Computed values

compound; case; functional; remark; Zn 2p core-level shift (CLS) from the mean Zn 2p BE of the defect-free film, maximum across the 12 sites that are Zn [eV]; site-averaged Zn 2p CLS in 3-fold oxygen coordination (4 sites, site BE minus mean Zn BE in the defect-free film) [eV]; site-averaged Zn 2p CLS in 4-fold oxygen coordination (7 sites, site BE minus mean Zn BE in the defect-free film) [eV]
InGaZnO4 quenched into the amorphous state at 270 K ps⁻¹; metal atom (of those within 4 Å) whose 1s level changes most at interstitial H (charge +1); r2SCAN ΔSCF; "not checked against measurements; a learned potential made the glass; without the cell's charged background, about 0.2 eV higher per unit of positive charge; some sites include a lasting rearrangement of the glass"; 1.13; 0.63; 0.27